- TaNbIn in I4mm: PET-OMAD-S (machine-learned potential) bulk modulus B 142 GPa